Computed values

According to HSE, a (001)-oriented Mg2GeO4 surface (space group Fddd, No. 70) (10.8 Å film) has a calculated smallest direct gap of 4.648 eV. When Mg2GeO4 (spinel, Fd-3m) is measured, the optical gap is 5.1 eV (film, spectroscopic ellipsometry).
According to LDA, a (010)-oriented MgPb3S3Se surface (space group Cm, No. 8) (6.1 Å film) has a calculated smallest direct gap of 0.638 eV.
At the HISS level, a (001)-oriented K2NiF4-type Ca2SiO4 surface (space group I4/mmm, No. 139) (11.6 Å film) shows a calculated smallest direct gap of 5.202 eV.
At the HISS level, the (100) surface of In3GaAlSb5 (space group Imm2) (4.5 Å film) shows a calculated smallest direct gap of 1.676 eV.
At the HSE level, ReSeTe (space group F-43m) shows a calculated smallest direct gap of 1.136 eV.
At the MS-PBEl level, RbAgC2 (rubidium silver carbide) (space group P4/mmm, No. 123) shows a calculated smallest direct gap of 3.027 eV.
According to HSE06+D3, a sheet of Hf3S3Se2Te (space group R3, No. 146) (2 layers) has a calculated smallest direct gap of 2.026 eV.
According to rVV10, a sheet of ScPS4 (space group P-1) (1 layer) has a calculated smallest direct gap of 1.917 eV.
According to HISS+SOC, Y2OBr2 (space group C2/m, No. 12) has a calculated smallest direct gap of 0.572 eV.
According to HISS, a (11-20)-oriented LiSbO3 surface (space group R-3c, No. 167) (5.2 Å film) has a calculated smallest direct gap of 4.130 eV.
According to HSE, YWN3 (space group Cmcm) has a calculated smallest direct gap of 2.572 eV.
According to HSE, a (10-10) film of Rb2NaRhBr6 (rubidium sodium rhodium bromide) (about 13 Å thick (on the ordered crystal's own axes), with K for the outermost Rb) has a calculated smallest direct gap of 3.220 eV.